DFT results

* (0001)-oriented Zr₅Al₄ surface in P6₃/mcm, outermost layer a half layer of Zr₂Al, subsurface Zr₃Al₃: r²SCAN displacement of surface zirconium atoms away from the middle of the slab -0.12 angstrom, displacement of surface aluminum atoms away from the middle of the slab -0.06 angstrom
* TlH₂PO₄ (thallium(I) dihydrogen phosphate) in P2₁/c, (1 0 0) slab, outermost layer a half layer of H, subsurface O: r²SCAN displacement of surface hydrogen atoms away from the middle of the slab 0.09 angstrom